Computed values

crystal & space group & case & theory & result \\
\hline
hexagonal rhodium monoboride & - & (10-10) surface plane, terminated by Rh over 2 B & r²SCAN & surface relaxation Δz of the outer Rh atoms (relative to the slab center, outward positive) -0.10 Å \\
Pt2In3 & P-3m1 & (0001) surface, ending in In over Pt & r²SCAN & surface relaxation Δz of the outer In atoms (relative to the slab center, outward positive) -0.03 Å \\